First-principles data

formula & space group & case & method & result \\
\hline
(001)-oriented FeSi-type OsSi surface & - & 4.8 Å slab & PBE & mean distance to the closest neighbouring atom 2.446 angstrom; film thickness (nucleus to nucleus) 3.393 angstrom; smallest interatomic separation 2.415 angstrom \\
Li3BS3 & Pnma & Si substituting for B, 1 in 4 & HSE06 & calculated highest occupied to lowest unoccupied eigenvalue gap 1.999 eV; net spin magnetic moment per cell 1 Bohr magnetons; maximum local spin moment 0.233 Bohr magnetons \\